With r²SCAN on HSE06 geometries, we obtain for Hg on a lattice site (Hg_Ge) in diamond-cubic Ge in Fd-3m, no. 227 (at the measured lattice, charge 0, spin 1, about C3v symmetry, nucleus: Ge with 3 Ge at 2.43 Å and 1 Hg at 2.50 Å, 2.5 Å from the atom with the most spin) (remark: the ground state is unsure; probably depends on the cell's size; sensitive to the k-mesh; rough, as it's sensitive to the k-mesh; the isotropic part lacks core polarization) an isotropic ⁷³Ge hyperfine coupling a of 4.33 MHz and an axial ⁷³Ge hyperfine coupling b (A∥ = a + 2b) of 0.27 MHz.